First-principles data

crystal	symmetry	system	theory	remark	expansion normal to the sheet [Å]
Cu	Fm-3m	cleavage through a sheet of Sn on Cu sites in the (111) plane, 18.09 Sn per nm² or 1 per primitive cell of the plane, neutral cell, cut between atomic planes 2.06 Å apart, with Sn in the crystal before cleaving	r²SCAN	estimated from the stress that remains	1.05
Al	Fm-3m	(111) cleavage with Co replacing Al atoms at the fracture plane, Co in the uncleaved crystal, Co areal density 3.63 nm⁻², i.e. 1 per 4 primitive 2D cells, uncharged cell, interlayer spacing 2.30 Å at the cut	r²SCAN	estimated from the stress that remains	-0.21